Calculated properties

r2SCAN+rVV10 predicts that the calcium lead chloride Ca₂PbCl₆ (C2/m) has an average Cl-site bond length (3 nearest neighbors) of 2.845 angstrom.